Within r2SCAN+rVV10, amorphous Zr50Al27Si17Hf6 oxide (remark: a learned potential made the glass) is found to have a dens. of 4.661 g/cc, a Young's modulus of 120 GPa, an avg. CN of cations of 5.50, a mean nearest-neighbour bond distance of 1.988 Å and a ΔEf of -3.41 eV/atom.
a-In0.42Sn0.24Al0.22Zn0.12O1.56 was studied in r2SCAN+rVV10 (remark: a learned potential made the glass), where its dens. equals 5.961 g/cc, its Young's modulus equals 117 GPa, its avg. CN of cations equals 5.34, its mean nearest-neighbour bond distance equals 2.050 Å and its ΔEf equals -2.05 eV/atom.
Within r2SCAN+rVV10, a-Bi0.67W0.33O2 (remark: a learned potential made the glass) is found to have a dens. of 7.525 g/cc, a Young's modulus of 39.6 GPa, an avg. CN of cations of 5.50, a mean nearest-neighbour bond distance of 2.188 Å and a ΔEf of -1.77 eV/atom.
amorphous zinc gallium indium oxide (Ga/(Zn+Ga+In) = 0.3, In/(Zn+Ga+In) = 0.29) was studied in r2SCAN+rVV10 (remark: a learned potential made the glass), where its dens. equals 5.885 g/cc, its Young's modulus equals 96.6 GPa, its avg. CN of cations equals 4.66, its mean nearest-neighbour bond distance equals 2.016 Å and its ΔEf equals -1.76 eV/atom.
Within r2SCAN+rVV10, a-Hf0.53W0.28Ge0.12Ti0.07O2.28 (remark: a learned potential made the glass) is found to have a dens. of 6.939 g/cc, a Young's modulus of 81.6 GPa, an avg. CN of cations of 5.66, a mean nearest-neighbour bond distance of 1.996 Å and a ΔEf of -2.94 eV/atom.
Within r2SCAN+rVV10, a-As0.39Se0.35Sb0.26 (remark: a learned potential made the glass) is found to have a dens. of 5.098 g/cc, a Young's modulus of 20.6 GPa, an average CN of 2.71, a mean nearest-neighbour bond distance of 2.584 Å and a ΔEf of -0.0252 eV/atom.
Within r2SCAN meta-GGA, amorphous Zr50N30Ni20 (remark: a learned potential made the glass) is found to have a dens. of 6.925 g/cc, an average CN of 10.0, a mean nearest-neighbour bond distance of 2.741 Å and a ΔEf of -1.06 eV/atom.
Within a learned potential, a-Si0.84La0.16Ox is found to have a dens. of 2.850 g/cc, an atomic number density ρ0 of 65.43 atoms/nm³ and a cation coordination number (average) of 4.383.
a-Hf0.69Al0.31O1.84 was studied in r2SCAN+rVV10 (remark: a learned potential made the glass), where its dens. equals 8.019 g/cc, its Young's modulus equals 155 GPa, its avg. CN of cations equals 5.90, its mean nearest-neighbour bond distance equals 2.039 Å and its ΔEf equals -3.59 eV/atom.
Within r2SCAN+rVV10, a-Hf0.86Ta0.14Ox (remark: a learned potential made the glass) is found to have a dens. of 9.299 g/cc, a Young's modulus of 135 GPa, an avg. CN of cations of 6.44, a mean nearest-neighbour bond distance of 2.096 Å and a ΔEf of -3.62 eV/atom.
Within r2SCAN+rVV10, a-Zn0.22Ti0.05Te0.73O1.78 (remark: a learned potential made the glass) is found to have a dens. of 5.469 g/cc, a Young's modulus of 46.8 GPa, an avg. CN of cations of 4.25, a mean nearest-neighbour bond distance of 1.972 Å and a ΔEf of -1.30 eV/atom.
amorphous arsenic-selenium (40 at.% As and 60 at.% Se) was studied in r2SCAN+rVV10 (remark: a learned potential made the glass), where its dens. equals 4.395 g/cc, its Young's modulus equals 15.1 GPa, its average CN equals 2.40 and its ΔEf equals -0.0329 eV/atom.